| formula | space group | case | theory | mean transverse strain [%] |
|---|---|---|---|---|
| MgScNO | P4/mmm | +2.4% uniaxial strain along [001] | r2SCAN | -0.521 |
| LaPtGe3 | I4mm | +3% uniaxial strain along [001] | r2SCAN | -0.884 |
| Ba₂ZnF₆ | P-3m1 | -1.5% uniaxial strain parallel to [0001] | r2SCAN | 0.510 |
| ordered PtSe₁.₅Te₀.₅ | P3m1 | +1% uniaxial strain parallel to [1-100] | r2SCAN+D3(BJ) | -0.473 |
| NiCu₂ | I4/mmm | -1.6% uniaxial strain parallel to [110] | r2SCAN | 0.686 |
| ordered In₀.₄Ga₀.₂Al₀.₄N | R3m | +1% uniaxial strain parallel to [1-100] | r2SCAN | -0.258 |
| K3NaMoWO8 | P3m1 | -0.5% uniaxial strain along [11-20] | HSE06 | 0.132 |
| stannite Cu₂HgGeS₄ | - | -2.25% uniaxial strain parallel to [110] | r2SCAN | 0.751 |
| Be3MgSeTe3 | R3m | -0.8% uniaxial strain along [0001] | HSE06 | 0.176 |
| SrRhSn | P4/nmm | +3% uniaxial strain parallel to [110] | r2SCAN | -0.915 |
| aluminum arsenide | P4₂/mnm | -2.4% uniaxial strain parallel to [110] | r2SCAN | 0.696 |
| silver aluminum diselenide | P3m1 | +1.5% uniaxial strain parallel to [1-100] | HSE06 | -0.399 |
| BaPtZnIn | R3m | +0.75% uniaxial strain parallel to [0001] | r2SCAN | -0.139 |
| Pb2SnS2Te | P-3m1 | +1.2% uniaxial strain along [0001] | HSE06 | -0.381 |
| GeBiTe3 | R-3 | +3% uniaxial strain along [1-100] | r2SCAN+D3(BJ) | -0.995 |
| SrCu₂O₂ | I4₁/amd | +1.6% uniaxial strain parallel to [110] | r2SCAN | -0.480 |